First-principles data

1. PbHgS2 [P3m1]: r2SCAN meta-GGA density 6.413 g/cm³, mean distance to the nearest neighbour 2.636 Å, lattice constant a 4.213 Å, lattice constant c 7.950 Å, mean distance from the Hg site to its 4 nearest neighbours 2.578 Å
2. MoVI6 [P-31m, No. 162]: rVV10 density 5.394 g/cm³, mean distance to the nearest neighbour 2.790 Å, lattice constant a 7.064 Å, lattice constant c 6.470 Å, mean distance from the I site to its 2 nearest neighbours 2.796 Å
3. HfSi2N4 [Imma, No. 74]: r2SCAN meta-GGA density 6.909 g/cm³, mean distance to the nearest neighbour 1.865 Å, lattice constant a 5.822 Å, lattice constant b 5.866 Å, lattice constant c 8.182 Å, mean distance from the Hf site to its 6 nearest neighbours 2.110 Å
4. ordered Hf0.75Zr0.25Se2 [Amm2, No. 38]: DFT (PBEsol) density 7.560 g/cm³, mean distance to the nearest neighbour 2.652 Å, lattice constant a 4.570 Å, lattice constant b 9.117 Å, lattice constant c 13.27 Å, mean distance from the Se site to its 2 nearest neighbours 2.654 Å
5. SnCdGe2O4 [Cm, No. 8]: rev-vdW-DF2 density 6.232 g/cm³, mean distance to the nearest neighbour 1.985 Å, lattice constant a 4.895 Å, lattice constant b 4.581 Å, lattice constant c 10.59 Å, β of the conventional cell 98.83 °
6. AlInZn [P4mm, No. 99]: DFT (PBEsol) density 5.780 g/cm³, mean distance to the nearest neighbour 2.687 Å, lattice constant a 3.103 Å, lattice constant c 6.181 Å, mean distance from the In site to its 9 nearest neighbours 2.983 Å
7. B1 titanium monocarbide: DFT (PBEsol) density 5.028 g/cm³, mean distance to the nearest neighbour 2.146 Å, lattice constant a 4.293 Å, mean distance from the C site to its 6 nearest neighbours 2.146 Å [measured: density = 4.9 g/cm³ (fibre), a = 4.329 Å (face-centred cubic)]
8. YSc5N6 [C2/m, No. 12]: DFT (PBE) density 4.558 g/cm³, mean distance to the nearest neighbour 2.259 Å, lattice constant a 16.85 Å, lattice constant b 3.244 Å, lattice constant c 5.623 Å, β of the conventional cell 109.5 °
9. Sn4CuAgNi2 [P2/m, No. 10]: DFT (PBEsol) density 8.610 g/cm³, mean distance to the nearest neighbour 2.575 Å, lattice constant a 5.206 Å, lattice constant b 4.020 Å, lattice constant c 7.037 Å, β of the conventional cell 90.20 °
10. Al2Ta5C3 [R-3m, No. 166]: DFT (PBE) density 11.94 g/cm³, mean distance to the nearest neighbour 2.327 Å, lattice constant a 3.100 Å, lattice constant c 49.87 Å, mean distance from the Ta site to its first shell of neighbours 2.199 Å
11. PbSi6C7 [R3m]: DFT (PBE) density 4.731 g/cm³, mean distance to the nearest neighbour 1.909 Å, lattice constant a 3.181 Å, lattice constant c 55.23 Å, mean distance from the Pb site to its 4 nearest neighbours 2.179 Å
12. LiAgSnSb2 [P-4m2]: DFT (PBE) density 5.561 g/cm³, mean distance to the nearest neighbour 2.836 Å, lattice constant a 4.741 Å, lattice constant c 6.337 Å, mean distance from the Ag site to its 4 nearest neighbours 2.762 Å